Simulation summary

| Formula | Space group | System | Theory | Remark | Result |
|---|---|---|---|---|---|
| In2TeSe | R3m | - | rev-vdW-DF2 | - | lowest zone-center optical phonon frequency (negative if imaginary) 38.68 cm-1 |
| TiTaRu2 | P4/mmm | -1% uniaxial strain along [001] | PBE | - | lowest zone-center optical phonon frequency (negative if imaginary) 127.3 cm-1 |
| γ-CuBr | F-43m | +2% uniaxial strain along [111] | PBE+D3(BJ) | - | lowest zone-center optical phonon frequency (negative if imaginary) 147.3 cm-1 |
| Co3IrSi8 | C2/m | - | PET-OMat-S (machine-learned potential) | - | lowest zone-center optical phonon frequency (negative if imaginary) 86.76 cm-1 |
| Mn2Ni4InGa | R-3m | - | PET-OMat-S (machine-learned potential) | - | lowest zone-center optical phonon frequency (negative if imaginary) 88.45 cm-1 |
| Pb2TiSnO6 | Pmm2 | - | PBEsol | - | lowest zone-center optical phonon frequency (negative if imaginary) -35.04 cm-1 |
| Ga7BP8 | Pm | on the lattice of Ga7BAs8 | PBEsol | - | lowest zone-center optical phonon frequency (negative if imaginary) 85.70 cm-1 |
| perovskite-type LaRh3B | - | - | MACE-MPA-0 (machine-learned potential) | - | lowest zone-center optical phonon frequency (negative if imaginary) 102.7 cm-1 |
| CrFeO3 | R3c | - | rigid-ion Morse (force field) | - | lowest zone-center optical phonon frequency (negative if imaginary) 223.5 cm-1 |
| Al2TeSe | R3m | - | PBE+D3(BJ) | - | lowest zone-center optical phonon frequency (negative if imaginary) 54.46 cm-1 |
| Sn2GeC | P-4m2 | - | PET-MAD-S 1.6 (machine-learned potential) | - | lowest zone-center optical phonon frequency (negative if imaginary) 85.08 cm-1 |
| V3PtZn8 | P4/mmm | - | MACE-MPA-0 (machine-learned potential) | not the ground state | lowest zone-center optical phonon frequency (negative if imaginary) 70.86 cm-1 |
| HfSiC2 | P63mc | +1.5% biaxial strain in the (10-10) plane, other dimensions held | r²SCAN | - | lowest zone-center optical phonon frequency (negative if imaginary) 52.29 cm-1; mean high-frequency relative permittivity 10.79; isotropically averaged refractive index n(λ → ∞) 3.285 |
| Zr2GeSiS2 | P-4m2 | - | BLYP | - | lowest zone-center optical phonon frequency (negative if imaginary) 110.9 cm-1 |
| InGaSeTe | R3m | -2.4% biaxial strain in the (0001) plane | PET-OMat-S+D3(BJ) (machine-learned potential) | - | lowest zone-center optical phonon frequency (negative if imaginary) 37.65 cm-1 |
| Ge3Si | P-4m2 | -3% biaxial strain in the (100) plane | LDA | - | lowest zone-center optical phonon frequency (negative if imaginary) 82.49 cm-1 |